Boltzmann equation in r2SCAN gives Li2ZrF6 (lithium hexafluorozirconate) [C2/c, No. 15] (temperature: 300) a r2SCAN direction-averaged lattice thermal conductivity κ_L at room temperature of 2.21 W m-1 K-1, a r2SCAN BTE phonon thermal conductivity κ_ph in the direction of poorest heat conduction at room temperature of 1.95 W m-1 K-1, a lattice thermal conductivity anisotropy ratio κ_max/κ_min at room temperature (BTE, r2SCAN) of 1.38, a mean relative phonon linewidth at room temperature (r2SCAN) of 6.2 % and a relative coherence contribution to the lattice thermal conductivity at room temperature (BTE, r2SCAN) of 35 %.
r2SCAN+rVV10 gives CsO12Te4Tl7 [P1, No. 1] an E_form of -1.09 eV per atom.
vdW-DF3-opt2 predicts that LiMoN2 [R3m, No. 160] has a cell volume per atom of 9.6 Å3/atom.
r2SCAN meta-GGA gives AlNSr3 [Pm-3m, No. 221] a net magnetization of 0.00 μB per atom.